CH2CH2CHC(ads) → CHCH2CHC(ads) + H(ads) on the Ru(0001) surface / rev-vdW-DF2 (remark: not checked against measurements) / reaction energy (each species adsorbed separately): -0.33 eV
elementary step *AlH2(N(CH3)2) → *AlH2 + *N(CH3)2 on the (110) surface of molybdenum / rev-vdW-DF2 (remark: this method puts whole depositions too far uphill) / reaction energy (each species adsorbed separately): 0.00 eV